First-principles data

FePtSb2Zr2 (space group I-42d, tetragonal), conduction electrons / r2SCAN + spin-orbit coupling (remark: The undoped crystal's own electrons and holes change the coefficient by 10 μV/K or more up to 10¹⁸ per cm³ at 900 K, and the second set's often at heavier doping and lower temperature too. Those values hang on the gap, and on giving electrons and holes the same relaxation time. HSE06 gives these bands a gap of 1.54 eV) / S (300 K, doping 1e+18 cm⁻³) -676 μV/K / S (300 K, doping 1e+19 cm⁻³) -478 μV/K / S (300 K, doping 1e+20 cm⁻³) -284 μV/K / S (300 K, doping 1e+21 cm⁻³) -116 μV/K
double perovskite La2LiO6Ru / DFT (r2SCAN) / upper limit of the phonon spectrum 684 cm-1 / ⟨ω_ph⟩ 323 cm-1 / Debye temperature from the mean phonon frequency 619 K / largest gap in the vibrational density of states (VDOS) 18 cm-1 / zero-point energy correction 60.0 meV per atom / gravimetric heat capacity at constant volume (298 K) 0.413 J/(g K)